| compound | symmetry | case | method | result |
|---|---|---|---|---|
| tetragonal SrCo2(AsO4)2 | I4_1cd, no. 110 | - | r2SCAN+U | calculated band gap 3.1 eV |
| cubic ordered AlSb0.125As0.875 | F-43m, no. 216 | Co incorporated on the Al sublattice (Co_Al) | the study of a defect (r2SCAN, against HSE06's band edges) | defect's formation energy in mid-gap, under the growth that favours it 1.93 eV; defect's formation energy in mid-gap on its cheapest site, under the growth that favours it 1.93 eV |
| rhombohedral calcium bismuth selenide Ca3Bi2Se6 | R-3m, no. 166 | - | r2SCAN+rVV10 | density 5.58 g/cm³; energy above competing phases 12 meV/atom; cohesive energy 4.00 eV/atom |
| Ge2Te3 | P-31m | (0001) surface | r2SCAN+D4 | work function 5.0 eV |
| tetragonal YRuIn5 intermetallic | P4/mmm, no. 123 | (101) surface plane | r²SCAN | surface energy 1.1 J/m2 |
| rhombohedral lead gallium iodide PbGa2I6 | R3, no. 146 | - | r2SCAN+rVV10 | net moment 0.0 μB/atom |
| orthorhombic MgZr8 intermetallic | Cmcm, no. 63 | (110) surface plane | r²SCAN | surface energy 1.6 J/m2 |
| Ruddlesden-Popper dibarium stannate | I4/mmm, no. 139 | - | r2SCAN+rVV10 | elongation of the equilibrium shape 1; flatness of the equilibrium shape 1.49; share of the equilibrium shape on its main form of face 44 %; mean surface energy of the equilibrium shape 0.99 J/m²; formation energy of a 5 nm particle -2.558 eV per atom; sphericity of the equilibrium shape 0.864 |
| loellingite iron diarsenide(101) | - | non-spin-polarized | r²SCAN | surface energy 1.4 J/m2 |
| germanium(IV) sulfide-II(110) | - | - | r2SCAN+rVV10 | surface energy 0.6 J/m2 |
| orthorhombic yttrium copper telluride Y4CuTe3(201) | Cmmm, no. 65 | - | the study of adsorption in HSE06 (starting from r2SCAN's structures) | adsorption energy of CO by HSE06 -1.81 eV |
| cubic VPd6Au intermetallic | Fm-3m, no. 225 | - | r²SCAN | net moment 0.2 μB/atom |
| monoclinic ordered Zr0.5Ti0.5Se2 | P2/m, no. 10 | - | r2SCAN+rVV10 | net moment 0.0 μB/atom |
| elpasolite Rb2KFeF6(111) | - | - | r2SCAN+U | surface energy 0.4 J/m2 |
| orthorhombic Na2AgIn3 intermetallic | Pmm2, no. 25 | - | a learned potential, harmonic, on a structure that the potential relaxed and DFT didn't | lowest optical phonon at Γ (negative if imaginary) by a learned potential 32 cm⁻¹; highest phonon at Γ without the LO shift by a learned potential 184 cm⁻¹; lowest phonon among the waves that double the cell (negative if imaginary) by a learned potential -22 cm⁻¹; most imaginary phonon (negative, or 0 if there is none) by a learned potential -22 cm⁻¹; top of the phonon spectrum by a learned potential 201 cm⁻¹ |
| hexagonal Zr3GeN2 | P6_3/mmc, no. 194 | - | r²SCAN | net moment 0.0 μB/atom |